Computed values

1. Au2 Ba1 Mg1 O8 V2 [P-3], on the lattice of BaMgAg2V2O8: PBEsol (remark: without LO-TO splitting) top optical phonon 869 cm-1
2. Ba4N2HI [R-3m], +0.75% uniaxial strain along [0001]: PBEsol (remark: without LO-TO splitting) top optical phonon 697 cm-1
3. Mg2Zn2S3Se [P3m1]: r2SCAN (remark: without LO-TO splitting) top optical phonon 390 cm-1
4. Ge2 Mo3 Si1 V3 [P-62m]: PBEsol (remark: without LO-TO splitting) top optical phonon 485 cm-1
5. ZrMn2O6 [P-31m]: r2SCAN (remark: not the ground state; without LO-TO splitting) top optical phonon 767 cm-1
6. PtN2O2 [R-3m]: MACE-MPA-0+D3(BJ) (machine-learned potential) (remark: without LO-TO splitting) top optical phonon 2485 cm-1
7. Al1 Cu2 Ga1 Se4 [I-4]: PBEsol (remark: without LO-TO splitting) top optical phonon 342 cm-1
8. scandium(III) telluride [R-3c]: PBEsol (remark: without LO-TO splitting) top optical phonon 267 cm-1